Relaxed structures from a DFT study of N2O adsorbed on Ru(0001) precovered with 3.1 Me-amd per nm²

They can include metastable forms and reference structures, such as a clean host or a free molecule. Learned potentials proposed many of the starting structures, and made any amorphous part.

A slab (C20H45N12ORu100), relaxed in rev-vdW-DF2 with the first 50 atoms held:
178
Lattice="13.5531 0 0 -6.7765 11.7373 0 0 0 27.5" pbc="T T F"
Ru 0 1.565 6
Ru 2.711 1.565 6
Ru 5.421 1.565 6
Ru 8.132 1.565 6
Ru 10.842 1.565 6
Ru -1.355 3.912 6
Ru 1.355 3.912 6
Ru 4.066 3.912 6
Ru 6.777 3.912 6
Ru 9.487 3.912 6
Ru -2.711 6.26 6
Ru 0 6.26 6
Ru 2.711 6.26 6
Ru 5.421 6.26 6
Ru 8.132 6.26 6
Ru -4.066 8.607 6
Ru -1.355 8.607 6
Ru 1.355 8.607 6
Ru 4.066 8.607 6
Ru 6.776 8.607 6
Ru -5.421 10.955 6
Ru -2.711 10.955 6
Ru 0 10.955 6
Ru 2.711 10.955 6
Ru 5.421 10.955 6
Ru 1.355 0.782 8.138
Ru 4.066 0.782 8.138
Ru 6.777 0.782 8.138
Ru 9.487 0.782 8.138
Ru 12.198 0.782 8.138
Ru 0 3.13 8.138
Ru 2.711 3.13 8.138
Ru 5.421 3.13 8.138
Ru 8.132 3.13 8.138
Ru 10.843 3.13 8.138
Ru -1.355 5.477 8.138
Ru 1.355 5.477 8.138
Ru 4.066 5.477 8.138
Ru 6.777 5.477 8.138
Ru 9.487 5.477 8.138
Ru -2.711 7.825 8.138
Ru 0 7.825 8.138
Ru 2.711 7.825 8.138
Ru 5.421 7.825 8.138
Ru 8.132 7.825 8.138
Ru -4.066 10.172 8.138
Ru -1.355 10.172 8.138
Ru 1.355 10.172 8.138
Ru 4.066 10.172 8.138
Ru 6.777 10.172 8.138
Ru -0.005 1.556 10.264
Ru 2.715 1.561 10.298
Ru 5.412 1.56 10.276
Ru 8.134 1.565 10.272
Ru 10.843 1.559 10.294
Ru -1.366 3.917 10.282
Ru 1.361 3.912 10.263
Ru 4.061 3.91 10.29
Ru 6.777 3.902 10.26
Ru 9.492 3.919 10.284
Ru -2.706 6.241 10.269
Ru -0.007 6.259 10.271
Ru 2.697 6.255 10.258
Ru 5.421 6.263 10.262
Ru 8.135 6.256 10.269
Ru -4.083 8.618 10.26
Ru -1.345 8.612 10.264
Ru 1.358 8.614 10.272
Ru 4.066 8.62 10.264
Ru 6.776 8.593 10.278
Ru -5.415 10.961 10.262
Ru -2.71 10.957 10.282
Ru -0.005 10.956 10.274
Ru 2.701 10.957 10.284
Ru 5.417 10.957 10.279
Ru 9.498 0.796 12.319
Ru 5.438 3.14 12.299
Ru 8.132 3.135 12.302
Ru 0.016 3.15 12.286
Ru 1.35 5.495 12.302
Ru 4.05 5.473 12.308
Ru 0.014 7.808 12.308
Ru 5.389 7.808 12.343
Ru -2.682 7.861 12.283
Ru -4.063 10.146 12.305
Ru -1.378 10.148 12.316
Ru 1.289 0.776 12.351
Ru 4.031 0.772 12.404
Ru 6.789 0.787 12.377
Ru 12.236 0.778 12.374
Ru 2.731 3.129 12.41
Ru 10.83 3.147 12.401
Ru -1.346 5.458 12.407
Ru 6.771 5.459 12.373
Ru 9.439 5.515 12.358
Ru 2.715 7.792 12.351
Ru 8.161 7.778 12.352
Ru 6.801 10.142 12.372
Ru 1.303 10.185 12.408
Ru 4.043 10.172 12.402
N 4.054 7.665 13.97
N 0.03 0.813 14.206
N 8.895 6.675 14.232
H 0.194 2.957 14.288
H -2.743 7.645 14.295
N 6.99 0.767 14.449
O 4.027 9.848 14.444
N 3.758 0.822 14.49
N 2.957 3.007 14.508
N 10.796 3.36 14.495
N -1.407 5.252 14.501
N 6.879 5.561 14.456
N 0.971 10.314 14.491
N 6.886 10.255 14.469
H 9.406 1.803 14.574
H 5.775 2.445 14.605
H 2.61 5.069 14.649
H -2.106 10.676 14.638
H 5.077 4.552 14.667
H -0.634 7.177 14.698
H 6.92 8.204 14.743
H 1.255 8.257 14.703
C 0.037 2.069 14.948
N 4.056 8.575 14.866
C 7.917 6.126 15.031
C -3.594 7.365 14.961
C 6.765 11.438 15.018
C 6.617 1.982 15.148
C 0.704 11.464 15.126
C 3.307 1.888 15.16
H 7.433 2.728 15.166
C -2.062 4.291 15.161
C 10.086 2.341 15.257
C 2.602 4.181 15.302
C 5.769 5.13 15.294
C -0.638 6.229 15.26
C 1.148 9.142 15.345
C -2.701 11.363 15.263
H 0.418 5.927 15.373
H -3.944 8.307 15.416
C 6.91 9.107 15.359
H -0.903 2.234 15.479
H -3.619 10.813 15.56
H 10.761 1.575 15.69
H 0.875 2.111 15.658
H 1.585 4.103 15.733
H 5.213 6.001 15.683
H -3.131 6.729 15.728
H 0.272 8.993 16.005
H 6.022 9.061 16.007
H 7.814 9.125 15.997
H 2.058 9.193 15.964
H 9.47 2.767 16.07
H 3.307 4.373 16.129
H 6.092 4.492 16.136
H 6.276 1.8 16.182
H -2.115 11.582 16.172
H -1.051 6.442 16.26
C 7.982 6.183 16.539
C 6.541 11.538 16.508
C 0.975 11.561 16.612
C 3.196 1.813 16.672
C -1.966 4.238 16.677
H 5.604 11.013 16.758
H -0.304 0.825 16.878
H 7.895 0.861 16.932
H 7.031 6.559 16.944
H 8.784 6.82 16.917
H 1.887 11.002 16.861
H 2.763 0.851 16.979
H -0.93 4.404 17.004
H 8.127 5.169 16.951
H 4.188 1.888 17.149
H 2.571 2.61 17.084
H 11.261 3.273 17.076
H -6.205 11.029 17.058
H -2.585 5.018 17.153
H 0.154 11.129 17.21

A slab (C20H45N12ORu100), relaxed in rev-vdW-DF2 with the first 50 atoms held:
178
Lattice="13.5531 0 0 -6.7765 11.7373 0 0 0 27.5" pbc="T T F"
Ru 0 1.565 6
Ru 2.711 1.565 6
Ru 5.421 1.565 6
Ru 8.132 1.565 6
Ru 10.842 1.565 6
Ru -1.355 3.912 6
Ru 1.355 3.912 6
Ru 4.066 3.912 6
Ru 6.777 3.912 6
Ru 9.487 3.912 6
Ru -2.711 6.26 6
Ru 0 6.26 6
Ru 2.711 6.26 6
Ru 5.421 6.26 6
Ru 8.132 6.26 6
Ru -4.066 8.607 6
Ru -1.355 8.607 6
Ru 1.355 8.607 6
Ru 4.066 8.607 6
Ru 6.776 8.607 6
Ru -5.421 10.955 6
Ru -2.711 10.955 6
Ru 0 10.955 6
Ru 2.711 10.955 6
Ru 5.421 10.955 6
Ru 1.355 0.782 8.138
Ru 4.066 0.782 8.138
Ru 6.777 0.782 8.138
Ru 9.487 0.782 8.138
Ru 12.198 0.782 8.138
Ru 0 3.13 8.138
Ru 2.711 3.13 8.138
Ru 5.421 3.13 8.138
Ru 8.132 3.13 8.138
Ru 10.843 3.13 8.138
Ru -1.355 5.477 8.138
Ru 1.355 5.477 8.138
Ru 4.066 5.477 8.138
Ru 6.777 5.477 8.138
Ru 9.487 5.477 8.138
Ru -2.711 7.825 8.138
Ru 0 7.825 8.138
Ru 2.711 7.825 8.138
Ru 5.421 7.825 8.138
Ru 8.132 7.825 8.138
Ru -4.066 10.172 8.138
Ru -1.355 10.172 8.138
Ru 1.355 10.172 8.138
Ru 4.066 10.172 8.138
Ru 6.777 10.172 8.138
Ru -0.004 1.549 10.269
Ru 2.707 1.562 10.301
Ru 5.401 1.569 10.271
Ru 8.137 1.568 10.261
Ru 10.839 1.558 10.292
Ru -1.366 3.914 10.285
Ru 1.361 3.91 10.268
Ru 4.056 3.917 10.284
Ru 6.772 3.903 10.26
Ru 9.493 3.921 10.282
Ru -2.699 6.242 10.276
Ru 2.699 6.249 10.256
Ru -0.009 6.252 10.274
Ru 5.429 6.255 10.262
Ru 8.135 6.258 10.271
Ru -4.075 8.617 10.266
Ru -1.359 8.615 10.27
Ru 1.348 8.617 10.252
Ru 4.075 8.617 10.253
Ru 6.797 8.606 10.258
Ru 5.406 10.948 10.299
Ru -5.409 10.963 10.269
Ru -2.703 10.956 10.294
Ru -0.01 10.964 10.26
Ru 2.722 10.951 10.291
Ru 9.487 0.771 12.322
Ru 0.011 3.139 12.287
Ru 8.132 3.129 12.297
Ru 5.419 3.166 12.298
Ru 1.336 5.473 12.307
Ru -0.002 7.784 12.285
Ru 2.65 7.825 12.336
Ru 5.448 7.79 12.312
Ru -2.69 7.851 12.289
Ru -4.056 10.141 12.314
Ru 1.293 10.191 12.338
Ru 1.285 0.775 12.366
Ru 4.014 0.784 12.399
Ru 6.761 0.825 12.352
Ru 12.226 0.769 12.382
Ru 2.733 3.142 12.416
Ru 10.816 3.126 12.394
Ru -1.346 5.431 12.441
Ru 6.802 5.442 12.388
Ru 4.039 5.524 12.366
Ru 9.453 5.52 12.355
Ru 8.155 7.777 12.354
Ru 4.023 10.144 12.43
Ru 6.796 10.135 12.366
Ru -1.299 10.182 12.376
N 4.163 7.255 13.745
N -0.002 0.783 14.224
N 8.931 6.688 14.24
N 0.096 10.178 14.211
H 0.232 2.913 14.315
H -2.711 7.679 14.292
H -0.272 8.116 14.329
N 6.838 0.737 14.425
N 3.334 8.088 14.389
O 3.799 9.414 14.381
N 3.601 0.782 14.469
N 2.986 3.025 14.518
N 10.729 3.26 14.486
N -1.375 5.083 14.542
N 6.941 5.534 14.473
N 6.775 10.218 14.464
H -3.214 10.426 14.515
H 9.54 1.532 14.554
H 5.159 4.499 14.702
H 2.362 5.015 14.682
H 6.703 8.158 14.699
H 0.38 6.191 14.778
H 5.715 2.384 14.948
H 7.449 2.704 14.876
C 0.048 2.034 14.976
C 7.966 6.129 15.043
C -3.554 7.378 14.964
C 0.122 8.931 14.973
C 0.289 11.307 14.977
C 6.688 11.399 15.022
C 3.334 1.9 15.156
C 6.7 1.954 15.189
C -2.167 4.202 15.169
C -3.133 11.274 15.224
C 10.056 2.22 15.25
C 2.624 4.175 15.341
C 5.853 5.08 15.323
H 1.128 8.635 15.311
C 6.673 9.052 15.327
C -0.446 5.816 15.398
H -3.911 8.305 15.446
H -0.886 2.233 15.512
H 0.89 2.044 15.684
H 5.289 5.939 15.731
H -3.068 6.73 15.708
H 10.766 1.606 15.839
H -0.58 8.967 15.83
H -2.178 11.128 15.765
H 9.292 2.615 15.943
H -0.915 6.684 15.899
H 5.719 9.039 15.879
H -3.966 11.193 15.946
H 1.755 3.955 15.988
H 3.441 4.524 15.995
H 7.513 9.02 16.048
H 6.201 4.448 16.16
H -0.01 5.175 16.181
H 6.754 1.805 16.281
H 1.7 10.469 16.33
C 0.836 11.151 16.374
C 6.451 11.492 16.512
C 8.025 6.204 16.55
C 3.437 1.886 16.669
C -2.287 4.241 16.682
H 7.959 0.37 16.781
H 5.492 11.002 16.752
H -0.358 0.778 16.891
H 7.086 6.62 16.946
H 8.849 6.815 16.926
H 4.129 1.108 17.012
H 3.795 2.851 17.047
H 10.26 3.948 17.002
H 8.128 5.193 16.978
H 2.46 1.696 17.149
H -2.082 5.241 17.082
H 0.106 10.718 17.075
H 7.232 10.946 17.064
H -1.58 3.544 17.168

A slab (C20H45N12ORu100), relaxed in rev-vdW-DF2 with the first 50 atoms held:
178
Lattice="13.5531 0 0 -6.7765 11.7373 0 0 0 27.5" pbc="T T F"
Ru 0 1.565 6
Ru 2.711 1.565 6
Ru 5.421 1.565 6
Ru 8.132 1.565 6
Ru 10.842 1.565 6
Ru -1.355 3.912 6
Ru 1.355 3.912 6
Ru 4.066 3.912 6
Ru 6.777 3.912 6
Ru 9.487 3.912 6
Ru -2.711 6.26 6
Ru 0 6.26 6
Ru 2.711 6.26 6
Ru 5.421 6.26 6
Ru 8.132 6.26 6
Ru -4.066 8.607 6
Ru -1.355 8.607 6
Ru 1.355 8.607 6
Ru 4.066 8.607 6
Ru 6.776 8.607 6
Ru -5.421 10.955 6
Ru -2.711 10.955 6
Ru 0 10.955 6
Ru 2.711 10.955 6
Ru 5.421 10.955 6
Ru 1.355 0.782 8.138
Ru 4.066 0.782 8.138
Ru 6.777 0.782 8.138
Ru 9.487 0.782 8.138
Ru 12.198 0.782 8.138
Ru 0 3.13 8.138
Ru 2.711 3.13 8.138
Ru 5.421 3.13 8.138
Ru 8.132 3.13 8.138
Ru 10.843 3.13 8.138
Ru -1.355 5.477 8.138
Ru 1.355 5.477 8.138
Ru 4.066 5.477 8.138
Ru 6.777 5.477 8.138
Ru 9.487 5.477 8.138
Ru -2.711 7.825 8.138
Ru 0 7.825 8.138
Ru 2.711 7.825 8.138
Ru 5.421 7.825 8.138
Ru 8.132 7.825 8.138
Ru -4.066 10.172 8.138
Ru -1.355 10.172 8.138
Ru 1.355 10.172 8.138
Ru 4.066 10.172 8.138
Ru 6.777 10.172 8.138
Ru -0.005 1.556 10.265
Ru 2.714 1.561 10.298
Ru 5.411 1.561 10.275
Ru 8.134 1.566 10.27
Ru 10.842 1.56 10.292
Ru -1.365 3.917 10.283
Ru 1.36 3.911 10.262
Ru 4.061 3.91 10.289
Ru 6.776 3.903 10.261
Ru 9.492 3.918 10.284
Ru -2.704 6.241 10.272
Ru -0.011 6.262 10.273
Ru 2.698 6.255 10.258
Ru 5.422 6.264 10.261
Ru 8.135 6.256 10.269
Ru -4.082 8.617 10.262
Ru -1.344 8.611 10.265
Ru 1.359 8.614 10.271
Ru 4.066 8.62 10.264
Ru 6.777 8.592 10.278
Ru -5.414 10.961 10.262
Ru -2.71 10.957 10.282
Ru -0.005 10.956 10.272
Ru 2.701 10.957 10.281
Ru 5.416 10.956 10.279
Ru 9.496 0.795 12.316
Ru 0.015 3.149 12.286
Ru 5.435 3.141 12.298
Ru 8.131 3.135 12.301
Ru 1.35 5.496 12.299
Ru 4.051 5.472 12.308
Ru 0.013 7.811 12.308
Ru 2.714 7.791 12.35
Ru 5.385 7.811 12.345
Ru -2.678 7.859 12.289
Ru -4.062 10.145 12.305
Ru -1.376 10.15 12.316
Ru 1.288 0.777 12.353
Ru 4.029 0.773 12.403
Ru 6.787 0.789 12.373
Ru 12.235 0.778 12.372
Ru 2.73 3.129 12.409
Ru 10.826 3.143 12.4
Ru -1.344 5.453 12.418
Ru 6.773 5.459 12.375
Ru 9.441 5.513 12.357
Ru 8.162 7.779 12.352
Ru 6.801 10.142 12.371
Ru 1.301 10.187 12.402
Ru 4.042 10.172 12.401
N 4.068 7.671 13.973
N 0.019 0.814 14.208
N 8.909 6.665 14.232
H 0.193 2.957 14.289
H -2.696 7.573 14.289
N 6.987 0.774 14.444
O 4.012 9.855 14.444
N 3.749 0.818 14.488
N 2.956 3.006 14.507
N 10.76 3.342 14.494
N -1.359 5.174 14.514
N 6.888 5.562 14.458
N 0.923 10.31 14.476
N 6.877 10.255 14.467
H 9.561 1.626 14.584
H 2.617 5.07 14.649
H -2.13 10.665 14.635
H 5.724 2.409 14.65
H 5.087 4.553 14.672
H 0.384 6.297 14.689
H 1.074 8.243 14.655
H 6.896 8.204 14.733
C 0.026 2.072 14.949
N 4.014 8.581 14.867
H 7.416 2.774 15.025
C 7.926 6.131 15.032
C -3.568 7.348 14.951
C 6.753 11.438 15.018
C 6.632 2 15.127
C 0.677 11.46 15.119
C 3.303 1.886 15.158
C -2.13 4.293 15.163
C 10.062 2.328 15.273
C 2.606 4.181 15.301
C 5.776 5.137 15.296
C -0.48 6.019 15.312
C 1.052 9.122 15.313
C -2.716 11.358 15.261
H -3.896 8.31 15.379
C 6.899 9.104 15.352
H -0.921 2.245 15.469
H -0.964 6.963 15.628
H -3.637 10.816 15.564
H 0.857 2.112 15.666
H 1.591 4.107 15.732
H 5.217 6.01 15.677
H -3.129 6.72 15.739
H 10.748 1.726 15.903
H 9.283 2.752 15.932
H 1.988 9.1 15.894
H 0.192 9.02 16.002
H 6.016 9.063 16.009
H 7.808 9.111 15.982
H 3.314 4.371 16.126
H 6.097 4.508 16.145
H 6.404 1.858 16.198
H -0.093 5.511 16.211
H -2.124 11.575 16.168
C 7.977 6.213 16.54
C 6.521 11.535 16.506
C 0.941 11.538 16.608
C 3.199 1.813 16.67
C -2.223 4.343 16.677
H 5.573 11.025 16.747
H -0.311 0.822 16.88
H 7.948 0.825 16.923
H 7.032 6.624 16.927
H 8.795 6.832 16.915
H 1.799 10.905 16.868
H 2.761 0.854 16.98
H 10.348 4.002 17.025
H 8.085 5.204 16.973
H 4.196 1.88 17.141
H 2.583 2.615 17.086
H -2.062 5.356 17.063
H -6.237 11.011 17.06
H -1.469 3.689 17.15
H 0.079 11.186 17.2

A slab (C20H45N12ORu100), relaxed in rev-vdW-DF2 with the first 50 atoms held:
178
Lattice="13.5531 0 0 -6.7765 11.7373 0 0 0 27.5" pbc="T T F"
Ru 0 1.565 6
Ru 2.711 1.565 6
Ru 5.421 1.565 6
Ru 8.132 1.565 6
Ru 10.842 1.565 6
Ru -1.355 3.912 6
Ru 1.355 3.912 6
Ru 4.066 3.912 6
Ru 6.777 3.912 6
Ru 9.487 3.912 6
Ru -2.711 6.26 6
Ru 0 6.26 6
Ru 2.711 6.26 6
Ru 5.421 6.26 6
Ru 8.132 6.26 6
Ru -4.066 8.607 6
Ru -1.355 8.607 6
Ru 1.355 8.607 6
Ru 4.066 8.607 6
Ru 6.776 8.607 6
Ru -5.421 10.955 6
Ru -2.711 10.955 6
Ru 0 10.955 6
Ru 2.711 10.955 6
Ru 5.421 10.955 6
Ru 1.355 0.782 8.138
Ru 4.066 0.782 8.138
Ru 6.777 0.782 8.138
Ru 9.487 0.782 8.138
Ru 12.198 0.782 8.138
Ru 0 3.13 8.138
Ru 2.711 3.13 8.138
Ru 5.421 3.13 8.138
Ru 8.132 3.13 8.138
Ru 10.843 3.13 8.138
Ru -1.355 5.477 8.138
Ru 1.355 5.477 8.138
Ru 4.066 5.477 8.138
Ru 6.777 5.477 8.138
Ru 9.487 5.477 8.138
Ru -2.711 7.825 8.138
Ru 0 7.825 8.138
Ru 2.711 7.825 8.138
Ru 5.421 7.825 8.138
Ru 8.132 7.825 8.138
Ru -4.066 10.172 8.138
Ru -1.355 10.172 8.138
Ru 1.355 10.172 8.138
Ru 4.066 10.172 8.138
Ru 6.777 10.172 8.138
Ru 1.332 8.633 10.247
Ru 4.061 8.62 10.25
Ru -0.007 1.55 10.26
Ru 2.717 1.568 10.298
Ru 5.416 1.562 10.281
Ru 8.134 1.561 10.276
Ru 10.843 1.56 10.299
Ru -1.368 3.916 10.28
Ru 1.364 3.909 10.262
Ru 4.069 3.914 10.289
Ru 6.775 3.902 10.267
Ru 9.494 3.915 10.283
Ru -2.706 6.243 10.266
Ru 2.691 6.243 10.255
Ru -0.008 6.262 10.266
Ru 5.417 6.256 10.264
Ru 8.13 6.257 10.273
Ru -4.08 8.618 10.262
Ru -1.351 8.611 10.263
Ru 6.792 8.603 10.28
Ru 5.409 10.947 10.3
Ru -5.412 10.967 10.265
Ru -2.708 10.96 10.281
Ru -0.005 10.964 10.275
Ru 2.714 10.951 10.31
Ru 1.292 0.797 12.346
Ru 9.511 0.792 12.331
Ru 0.013 3.145 12.282
Ru 5.439 3.149 12.308
Ru 8.136 3.127 12.304
Ru 1.326 5.475 12.297
Ru 0.014 7.816 12.302
Ru 2.639 7.769 12.299
Ru 5.452 7.837 12.33
Ru -2.684 7.862 12.282
Ru -1.374 10.145 12.314
Ru -4.052 10.152 12.306
Ru 4.034 0.778 12.403
Ru 6.794 0.787 12.387
Ru 12.229 0.771 12.386
Ru 2.743 3.145 12.408
Ru 10.83 3.158 12.406
Ru 6.788 5.449 12.387
Ru -1.343 5.465 12.401
Ru 4.047 5.526 12.366
Ru 9.445 5.515 12.354
Ru 8.175 7.777 12.355
Ru 4.068 10.148 12.429
Ru 1.312 10.183 12.409
Ru 6.834 10.155 12.379
N 3.906 7.227 13.726
N 0.029 0.857 14.19
N 8.921 6.666 14.228
H 0.24 3.002 14.269
H -2.706 7.616 14.285
N 4.688 8.076 14.379
O 4.184 9.385 14.362
N 6.995 0.729 14.459
N 3.75 0.819 14.488
N 2.958 3.009 14.51
N 10.79 3.421 14.499
N -1.384 5.293 14.495
N 6.918 5.529 14.472
N 1.073 10.307 14.5
N 6.968 10.308 14.49
H 9.37 1.895 14.594
H 5.773 2.401 14.615
H -2.11 10.675 14.635
H 5.136 4.487 14.715
H 2.589 5.063 14.662
H -0.549 7.2 14.673
H 1.456 8.265 14.715
H 7.221 8.287 14.84
C 0.024 2.118 14.922
C -3.57 7.37 14.947
C 7.945 6.124 15.035
C 6.771 11.491 15.013
C 0.756 11.443 15.132
C 3.297 1.884 15.158
C 6.59 1.922 15.178
C -2.053 4.346 15.16
C 10.053 2.431 15.274
H 7.403 2.665 15.258
C 2.605 4.177 15.314
C 5.83 5.075 15.327
C -0.599 6.261 15.251
C 1.397 9.159 15.348
C -2.71 11.359 15.259
H -0.937 2.307 15.405
H 0.443 5.927 15.396
H -3.918 8.325 15.372
C 7.077 9.197 15.419
H -3.626 10.807 15.553
H 10.71 1.661 15.727
H 0.827 2.146 15.671
H 5.273 5.939 15.729
H -3.121 6.752 15.738
H 1.601 4.085 15.772
H 2.383 9.263 15.83
H 6.166 9.065 16.021
H 9.441 2.886 16.075
H 3.328 4.376 16.123
H 0.618 8.996 16.117
H 7.935 9.347 16.102
H 6.206 1.706 16.191
H 6.184 4.447 16.164
H -1.028 6.506 16.238
H -2.125 11.577 16.17
C 8.007 6.221 16.541
C 6.48 11.607 16.49
C 1.021 11.564 16.62
C 3.175 1.804 16.669
C -1.953 4.296 16.676
H 5.62 10.96 16.728
H 13.023 0.887 16.814
H 7.975 0.868 16.91
H 7.036 6.555 16.936
H 8.772 6.913 16.9
H 1.906 10.979 16.898
H 2.75 0.837 16.97
H -0.914 4.455 16.997
H 8.21 5.228 16.98
H 2.541 2.595 17.079
H 11.269 3.335 17.08
H -6.224 11.243 17.092
H 4.163 1.887 17.153
H -2.562 5.083 17.153
H 0.175 11.184 17.219

A slab (C20H45N12ORu100), relaxed in rev-vdW-DF2 with the first 50 atoms held:
178
Lattice="13.5531 0 0 -6.7765 11.7373 0 0 0 27.5" pbc="T T F"
Ru 0 1.565 6
Ru 2.711 1.565 6
Ru 5.421 1.565 6
Ru 8.132 1.565 6
Ru 10.842 1.565 6
Ru -1.355 3.912 6
Ru 1.355 3.912 6
Ru 4.066 3.912 6
Ru 6.777 3.912 6
Ru 9.487 3.912 6
Ru -2.711 6.26 6
Ru 0 6.26 6
Ru 2.711 6.26 6
Ru 5.421 6.26 6
Ru 8.132 6.26 6
Ru -4.066 8.607 6
Ru -1.355 8.607 6
Ru 1.355 8.607 6
Ru 4.066 8.607 6
Ru 6.776 8.607 6
Ru -5.421 10.955 6
Ru -2.711 10.955 6
Ru 0 10.955 6
Ru 2.711 10.955 6
Ru 5.421 10.955 6
Ru 1.355 0.782 8.138
Ru 4.066 0.782 8.138
Ru 6.777 0.782 8.138
Ru 9.487 0.782 8.138
Ru 12.198 0.782 8.138
Ru 0 3.13 8.138
Ru 2.711 3.13 8.138
Ru 5.421 3.13 8.138
Ru 8.132 3.13 8.138
Ru 10.843 3.13 8.138
Ru -1.355 5.477 8.138
Ru 1.355 5.477 8.138
Ru 4.066 5.477 8.138
Ru 6.777 5.477 8.138
Ru 9.487 5.477 8.138
Ru -2.711 7.825 8.138
Ru 0 7.825 8.138
Ru 2.711 7.825 8.138
Ru 5.421 7.825 8.138
Ru 8.132 7.825 8.138
Ru -4.066 10.172 8.138
Ru -1.355 10.172 8.138
Ru 1.355 10.172 8.138
Ru 4.066 10.172 8.138
Ru 6.777 10.172 8.138
Ru 0 1.556 10.262
Ru 2.714 1.575 10.291
Ru 5.42 1.567 10.283
Ru 8.132 1.563 10.265
Ru 10.84 1.559 10.268
Ru -1.362 3.903 10.264
Ru 1.35 3.913 10.275
Ru 4.067 3.896 10.274
Ru 6.771 3.916 10.277
Ru 9.487 3.911 10.267
Ru -2.728 6.273 10.267
Ru 0.011 6.26 10.271
Ru 2.697 6.261 10.269
Ru 5.428 6.263 10.267
Ru 8.133 6.266 10.273
Ru -4.069 8.605 10.297
Ru -1.363 8.605 10.276
Ru 1.348 8.6 10.265
Ru 4.068 8.608 10.274
Ru 6.777 8.606 10.279
Ru 5.413 10.948 10.279
Ru -5.422 10.954 10.274
Ru -2.712 10.964 10.286
Ru 0 10.956 10.266
Ru 2.716 10.952 10.283
Ru 1.349 0.784 12.306
Ru 6.805 0.776 12.303
Ru 12.209 0.793 12.301
Ru 8.155 3.149 12.307
Ru 10.81 3.139 12.306
Ru -1.386 5.439 12.287
Ru 9.476 5.448 12.318
Ru 4.104 5.511 12.295
Ru 6.784 5.479 12.316
Ru 2.69 7.799 12.309
Ru 5.396 7.792 12.315
Ru 1.348 10.142 12.3
Ru -4.058 10.197 12.316
Ru 4.065 0.819 12.41
Ru 9.489 0.769 12.414
Ru -0.028 3.108 12.388
Ru 5.44 3.124 12.404
Ru 2.641 3.169 12.368
Ru 1.383 5.452 12.379
Ru -2.66 7.833 12.386
Ru -0.018 7.808 12.368
Ru 8.119 7.832 12.416
Ru -1.328 10.171 12.385
Ru 4.026 10.158 12.397
Ru 6.795 10.169 12.389
N -1.397 7.707 14.229
N 2.015 4.407 14.254
H -1.803 5.61 14.29
H 3.97 5.263 14.357
N 9.587 0.575 14.515
N 3.997 1.118 14.497
N 5.46 2.928 14.501
N 0.009 3.265 14.476
N 8.007 8.027 14.507
N -1.036 9.989 14.461
N 6.962 10.104 14.471
N 3.697 10.161 14.476
H 12.481 0.023 14.575
H 6.33 0.256 14.597
H 7.08 4.24 14.626
H 4.713 8.329 14.626
H -4.066 11.209 14.606
H 11.778 2.201 14.654
H 9.1 2.599 14.694
H 8.788 6.094 14.69
C -1.398 6.426 14.941
C 1 3.917 15.044
C 3.077 5.085 15
C -1.029 8.785 14.997
C 7.578 9.125 15.143
C 4.67 2.068 15.158
C 4.059 8.971 15.24
C -0.383 11.069 15.193
C 3.166 11.19 15.152
C 6.471 11.266 15.195
C 3.187 0.2 15.284
C 9.108 1.693 15.322
C -1.106 2.798 15.292
C 6.289 3.842 15.283
H -0.394 6.135 15.282
C 8.565 6.962 15.331
H 0.487 0.274 15.383
H 2.758 6.075 15.372
H 0.683 10.846 15.352
H 3.168 8.364 15.5
H 8.074 1.532 15.681
H -1.7 3.639 15.694
H 5.722 4.713 15.667
H 2.378 0.719 15.83
H 3.451 4.476 15.839
H -2.097 6.428 15.799
H -4.042 7.264 15.818
H -2.987 11.361 16.012
H -0.776 2.163 16.134
H 6.784 3.345 16.136
H 7.859 6.628 16.116
H 9.755 1.898 16.195
H 4.607 9.209 16.17
H 5.991 11.005 16.155
H -0.859 11.267 16.172
H 0.449 8.009 16.343
C -0.519 8.541 16.396
C 1.037 4.143 16.538
C 7.818 9.246 16.634
C 4.561 2.143 16.669
C 2.966 11.066 16.651
H 1.372 5.161 16.78
H -4.713 8.921 16.88
H 2.633 10.053 16.916
H 8.996 0.036 17.024
H 3.54 1.912 17
H 1.743 3.449 17.025
H 0.054 3.992 16.993
H -1.206 7.909 16.975
H -0.367 9.469 16.951
H -5.861 10.274 16.987
H 4.824 3.134 17.052
H 5.234 1.413 17.152
H 7.13 8.601 17.207
H 3.907 11.253 17.197
N -2.754 10.524 18.744
N -3.645 11.225 18.804
O 2.198 0.223 18.858
